Calculated properties

WMoS₄ (space group P6̄m2, No. 187), neutral missing tungsten atom, supercell of 24 atoms; PBE+D3(BJ); average outward breathing displacement of the defect's nearest neighbours: 0.000 angstrom; maximum host-atom displacement: 0.078 angstrom
InAlN₂ (space group Pmn2₁, No. 31), (100) slab, d_slab = 6.6 Å; DFT (PBEsol); ⟨dNN⟩: 1.898 angstrom; height difference between the highest and lowest nuclei in the film: 5.274 angstrom; minimum interatomic distance: 1.790 angstrom
beta-Co, (111) slab, d_slab = 8.0 Å; DFT (PBE); computed energy band gap: 0.00 eV [observed: bulk Co (A1, Fm-3m): band gap = 0 eV (metallic, no gap)]
B1 PbTe, (110) slab, d_slab = 7.0 Å; revPBE (remark: doubtful: it includes the strain energy of another functional's geometry); surface energy γ: 0.35 J m⁻²
Hg2CdTe3 (space group C2), neutral Hg-on-Cd antisite, under -1.2% of biaxial strain in the (001) plane (on the ordered crystal's own axes), 24-atom cell; DFT (PBE); computed largest eigenvalue gap in the neighborhood of the Fermi level: 0.588 eV; computed electronic gap between occupied and empty levels: 0.588 eV
CdSnO3 (space group C2/m); DFT (PBE); compression modulus: 88 GPa [observed: CdSnO3 (phase not stated): bulk modulus = 185 GPa]
In₆SbAs₂P₃ (space group P31m, No. 157), iron-on-indium substitution (next to 2 As, 1 P and 1 Sb), 1-in-18 replacement; WC (remark: doubtful: it includes the strain energy of another functional's geometry); substitutional energy: 1.59 eV
VGeSi (space group F222, No. 22), (110) slab, d_slab = 8.2 Å; DFT (PBE); average DOS within approximately ±0.2 eV of the Fermi level: 0.827 states/eV per atom